DFT results

1. U2Tc (space group Fmmm, #69): r2SCAN+rVV10 elongation ratio of the Wulff shape 1.05, degree of flatness of the equilibrium particle shape 1.01, Wulff area fraction of the main facet family 46 %, mean surface energy of the equilibrium morphology 2.224 J/m^2, energy of formation for a particle 5 nanometres in size 0.213 eV/atom, sphericity Ψ of the equilibrium particle shape 0.96
2. TaW7 (space group P4/mmm, #123): r2SCAN meta-GGA elongation ratio of the Wulff shape 1.01, degree of flatness of the equilibrium particle shape 1, Wulff area fraction of the main facet family 34 %, mean surface energy of the equilibrium morphology 3.61 J/m^2, energy of formation for a particle 5 nanometres in size 0.400 eV/atom, sphericity Ψ of the equilibrium particle shape 0.96
3. CsPrZnTe3 (space group Cmcm): r2SCAN+rVV10 elongation ratio of the Wulff shape 1.13, degree of flatness of the equilibrium particle shape 1.442, Wulff area fraction of the main facet family 38 %, mean surface energy of the equilibrium morphology 0.36 J/m^2, energy of formation for a particle 5 nanometres in size -1.191 eV/atom, sphericity Ψ of the equilibrium particle shape 0.88
4. SnGe2As3 (space group C2/m, #12): r2SCAN+rVV10 elongation ratio of the Wulff shape 1.12, degree of flatness of the equilibrium particle shape 3.92, Wulff area fraction of the main facet family 63 %, mean surface energy of the equilibrium morphology 0.355 J/m^2, energy of formation for a particle 5 nanometres in size 0.063 eV/atom, sphericity Ψ of the equilibrium particle shape 0.66
5. Sr2Pd3Sb3 (space group Immm, #71): r2SCAN+rVV10 elongation ratio of the Wulff shape 1.12, degree of flatness of the equilibrium particle shape 1.05, mean surface energy of the equilibrium morphology 0.899 J/m^2, energy of formation for a particle 5 nanometres in size -0.711 eV/atom, sphericity Ψ of the equilibrium particle shape 0.94
6. Fe7Ga (space group I4/mmm, #139): r2SCAN meta-GGA elongation ratio of the Wulff shape 1, degree of flatness of the equilibrium particle shape 1.07, mean surface energy of the equilibrium morphology 2.312 J/m^2, energy of formation for a particle 5 nanometres in size 0.148 eV/atom, sphericity Ψ of the equilibrium particle shape 0.97
7. In7AlSb8 (space group F-43m): r2SCAN+rVV10 elongation ratio of the Wulff shape 1, degree of flatness of the equilibrium particle shape 1, mean surface energy of the equilibrium morphology 0.587 J/m^2, energy of formation for a particle 5 nanometres in size -0.041 eV/atom, sphericity Ψ of the equilibrium particle shape 0.94
8. La6Rh3Pd (space group P21/m, #11): r2SCAN+rVV10 elongation ratio of the Wulff shape 1.09, degree of flatness of the equilibrium particle shape 1.241, Wulff area fraction of the main facet family 23 %, mean surface energy of the equilibrium morphology 0.89 J/m^2, energy of formation for a particle 5 nanometres in size -0.436 eV/atom, sphericity Ψ of the equilibrium particle shape 0.92
9. Ba2Ir3O9 (space group I23, #197): r2SCAN meta-GGA elongation ratio of the Wulff shape 1, degree of flatness of the equilibrium particle shape 1, Wulff area fraction of the main facet family 47 %, mean surface energy of the equilibrium morphology 1.112 J/m^2, energy of formation for a particle 5 nanometres in size -1.465 eV/atom, sphericity Ψ of the equilibrium particle shape 0.97
10. ZrCoP (space group Pnma): r2SCAN meta-GGA elongation ratio of the Wulff shape 1.03, degree of flatness of the equilibrium particle shape 1.07, Wulff area fraction of the main facet family 31 %, mean surface energy of the equilibrium morphology 2.074 J/m^2, energy of formation for a particle 5 nanometres in size -0.914 eV/atom, sphericity Ψ of the equilibrium particle shape 0.94
11. MgRu2O6 (space group P-31m, #162): r2SCAN meta-GGA elongation ratio of the Wulff shape 1
12. Ti3MnCo4 (space group R-3m, #166): r2SCAN meta-GGA elongation ratio of the Wulff shape 1, degree of flatness of the equilibrium particle shape 1, mean surface energy of the equilibrium morphology 2.551 J/m^2, energy of formation for a particle 5 nanometres in size -0.145 eV/atom, sphericity Ψ of the equilibrium particle shape 0.94
13. wollastonite (CaSiO3) (space group P-1): r2SCAN meta-GGA elongation ratio of the Wulff shape 1.145, degree of flatness of the equilibrium particle shape 1.58, Wulff area fraction of the main facet family 32 %, mean surface energy of the equilibrium morphology 1.05 J/m^2, energy of formation for a particle 5 nanometres in size -3.156 eV/atom, sphericity Ψ of the equilibrium particle shape 0.87
14. BiIrO4 (space group P21/c, #14): r2SCAN meta-GGA elongation ratio of the Wulff shape 1.27, degree of flatness of the equilibrium particle shape 1.43, Wulff area fraction of the main facet family 41 %, mean surface energy of the equilibrium morphology 0.711 J/m^2, energy of formation for a particle 5 nanometres in size -0.935 eV/atom, sphericity Ψ of the equilibrium particle shape 0.86
15. Sc5HfN4 (space group C2/m, #12): r2SCAN meta-GGA elongation ratio of the Wulff shape 1.02, degree of flatness of the equilibrium particle shape 1.11, Wulff area fraction of the main facet family 60 %, mean surface energy of the equilibrium morphology 1.326 J/m^2, energy of formation for a particle 5 nanometres in size -1.538 eV/atom, sphericity Ψ of the equilibrium particle shape 0.82
16. alpha-Fe6Ga5: r2SCAN meta-GGA elongation ratio of the Wulff shape 1.012, degree of flatness of the equilibrium particle shape 1.12, Wulff area fraction of the main facet family 15 %, mean surface energy of the equilibrium morphology 1.67 J/m^2, energy of formation for a particle 5 nanometres in size 0.065 eV/atom, sphericity Ψ of the equilibrium particle shape 0.96
17. Fe5Ni6Si (space group C2/m, #12): r2SCAN meta-GGA elongation ratio of the Wulff shape 1, degree of flatness of the equilibrium particle shape 1.04, Wulff area fraction of the main facet family 30 %, mean surface energy of the equilibrium morphology 2.20 J/m^2, energy of formation for a particle 5 nanometres in size 0.030 eV/atom, sphericity Ψ of the equilibrium particle shape 0.93
18. ScHf2Sb (space group Cmcm, #63): r2SCAN meta-GGA elongation ratio of the Wulff shape 1, degree of flatness of the equilibrium particle shape 1.5, Wulff area fraction of the main facet family 40.4 %, mean surface energy of the equilibrium morphology 1.31 J/m^2, energy of formation for a particle 5 nanometres in size -0.350 eV/atom, sphericity Ψ of the equilibrium particle shape 0.89
19. HgCd3Te4 (space group I-42m): r2SCAN+rVV10 elongation ratio of the Wulff shape 1, degree of flatness of the equilibrium particle shape 1.003, Wulff area fraction of the main facet family 66 %, mean surface energy of the equilibrium morphology 0.34 J/m^2, energy of formation for a particle 5 nanometres in size -0.326 eV/atom, sphericity Ψ of the equilibrium particle shape 0.91
20. BiMg2O2(PO4) (space group Cmcm): r2SCAN meta-GGA elongation ratio of the Wulff shape 1.21, degree of flatness of the equilibrium particle shape 1.03, Wulff area fraction of the main facet family 61 %, mean surface energy of the equilibrium morphology 0.90 J/m^2, energy of formation for a particle 5 nanometres in size -2.413 eV/atom, sphericity Ψ of the equilibrium particle shape 0.91
21. BiSbTe (space group Pnma): r2SCAN+rVV10 elongation ratio of the Wulff shape 1.21, degree of flatness of the equilibrium particle shape 1.3, Wulff area fraction of the main facet family 39 %, mean surface energy of the equilibrium morphology 0.437 J/m^2, energy of formation for a particle 5 nanometres in size 0.028 eV/atom, sphericity Ψ of the equilibrium particle shape 0.92
22. Ti5ZnGa3 (space group P63/mcm): r2SCAN meta-GGA elongation ratio of the Wulff shape 1, degree of flatness of the equilibrium particle shape 1.06, Wulff area fraction of the main facet family 41.4 %, mean surface energy of the equilibrium morphology 1.85 J/m^2, energy of formation for a particle 5 nanometres in size -0.232 eV/atom, sphericity Ψ of the equilibrium particle shape 0.96
23. CaBi2 (space group C2/m, #12): r2SCAN+rVV10 elongation ratio of the Wulff shape 1.42, degree of flatness of the equilibrium particle shape 1.057, Wulff area fraction of the main facet family 33 %, mean surface energy of the equilibrium morphology 0.43 J/m^2, energy of formation for a particle 5 nanometres in size -0.401 eV/atom, sphericity Ψ of the equilibrium particle shape 0.88
24. Zr2GeTe (space group R3m, #160): r2SCAN meta-GGA elongation ratio of the Wulff shape 1, degree of flatness of the equilibrium particle shape 1.15, Wulff area fraction of the main facet family 67.8 %, mean surface energy of the equilibrium morphology 1.01 J/m^2, energy of formation for a particle 5 nanometres in size -0.770 eV/atom, sphericity Ψ of the equilibrium particle shape 0.87